Calculated properties

* bare Cu(111), Cl atom (bonded to C; one of 2 alike) of intact adsorbed CCl4, coverage 1.14 per nm²: r²SCAN+rVV10 (remark: at best metastable, as a reacted form is lower) bonded Cl–C distance 1.76 Å, perpendicular height above the outermost heavy atom of the adsorbate-free substrate 5.1 Å